DFT-PBEsol run on Al₄PBiSb₂ (P4̄m2) (remark: without LO-TO splitting) finished: highest phonon wavenumber at q = 0 (without LO–TO splitting) = 369 cm^-1
DFT-PBEsol run on InNiPdCd (F4̄3m), at the lattice parameters of MgPdNiIn finished: near-Fermi-level density of states (DOS, window half-width ≈ 0.2 eV) = 0.452 states/eV per atom, average v_F = 7.898 10⁵ m/s, largest single-site spin moment (m_max) = 0.000 μB, intraband plasma frequency ω_p (isotropic average) = 7.174 eV, mean ρ_0 × λ over crystal directions = 7.986 10⁻¹⁶ Ω m²